Computed values

| Crystal | System | Theory | Distance from B to C (the 4 nearest C) [Å] | Stretching force constant between B and C (the 4 nearest C) [eV/Å²] |
|---|---|---|---|---|
| beta-silicon carbide | boron-for-silicon substitution (BSi), defect charge of -1 | r2SCAN | 1.77 | 2.6 |